Formula; Case; Method; Remark; Electric quadrupole coupling constant C_Q of the O-17 nucleus [MHz]; η (EFG)
amorphous InGaZnO4; O atom (bonded to 3 In and 1 Zn at 2.08 to 2.33 Å), defect-free, quenched sample 3; r2SCAN; "such values missed their lab check; a learned potential made the glass"; 3.38; 0.34